{"formula": "Y₂Pt", "sg": "Pnma", "xc": "r²SCAN", "magnetic moment [μB/atom]": 0.0}
{"formula": "K₂Ag₂PdTe₃", "sg": "P4̄m2", "xc": "r²SCAN", "density ρ [g/cm^3]": 5.68, "energy relative to competing phases [meV/atom]": 130, "atomization energy per atom [eV atom⁻¹]": 2.84, "electronic DOS g(EF) [per eV per atom]": 0.50}
{"formula": "Sr5CaSi2O10", "sg": "P4cc", "xc": "HSE", "average volume per atom [A^3/atom]": 15}
{"formula": "Ag₂Au₃Sc₅O₁₀", "sg": "C2/m", "case": "oxygen-site nitrogen (N_O)", "xc": "the study of a defect (r2SCAN, against HSE06's band edges, with one trapped carrier's self-interaction removed)", "ΔEf of the defect at midgap under optimal growth conditions for its formation [eV]": 4.30}
{"formula": "Pd₂₀Sn₁₃", "sg": "C2", "xc": "r²SCAN", "heat of formation [eV atom⁻¹]": -0.5}
{"formula": "NaCdInI3Br", "sg": "Pnma", "xc": "r²SCAN", "shear elastic modulus [GPa]": 8, "Young's modulus (Y) [GPa]": 20}
{"formula": "Ra₃Mo₂O₉", "sg": "R3̄c", "xc": "r2SCAN+U", "shear elastic modulus [GPa]": 28, "Young's modulus (Y) [GPa]": 74}
{"formula": "Ba₄W₃S₇", "sg": "Fm3̄m", "xc": "r2SCANh", "heat of formation [eV atom⁻¹]": -1.5}
{"formula": "Ni₄ZnAl₂Ge", "sg": "I4/mmm", "case": "carbon interstitial (Cᵢ)", "xc": "r²SCAN", "Eb of one added C atom [eV]": -2.42, "volume change on inserting one C atom [Å3]": 10.4, "net spin moment change of the simulation cell after inserting one carbon atom [μB]": 0.00}
{"formula": "NaSc₅Ir₄Ag₂", "sg": "P4/mmm", "xc": "r²SCAN", "shear elastic modulus [GPa]": 45, "Young's modulus (Y) [GPa]": 117}
{"formula": "hafnon (HfSiO₄)", "case": "hydrogen interstitial (Hᵢ)", "xc": "r2SCAN, against HSE06's band edges", "donor CTL below the CB minimum [eV]": 2.64, "acceptor ionization energy [eV]": 4.60, "deepest defect transition level, from the nearer of the VBM and CBM [eV]": 2.64, "formation energy of interstitial H⁺ with the Fermi level at the valence band maximum (H₂ gas reference) [eV]": -1.82}
{"formula": "Al₃VO₆", "sg": "P1̄", "xc": "r2SCAN+U", "density ρ [g/cm^3]": 4.24}
{"formula": "Lu₂Co₃CuB₄", "sg": "P4̄m2", "xc": "r²SCAN", "average volume per atom [A^3/atom]": 11}
{"formula": "HfTa₂O₇", "sg": "Cm", "xc": "r²SCAN", "magnetic moment [μB/atom]": 0.0}
{"formula": "(100) BaSrMgMoO₆ surface", "sg": "F4̄3m", "xc": "r²SCAN", "γ_surf [J m-2]": 1.2}
{"formula": "Ta3W12MoN24", "sg": "P-31m", "xc": "r²SCAN", "K0 [GPa]": 275}